Calculated properties

compound; space group; functional; result
BaAuP; P6₃/mmc; r2SCAN+rVV10; net magnetic moment μ 0.00 μ_B/atom
TlGaO₃; P6₃/mmc; r2SCAN; formation energy per atom -1.41 eV/atom
ScRuMoO6; P-421m; r2SCAN; formation energy per atom -2.27 eV/atom
BaYAuTeSe2; C2/m; r2SCAN+rVV10; "density 6.78 g/cm³; atomization energy per atom 4.68 eV/atom"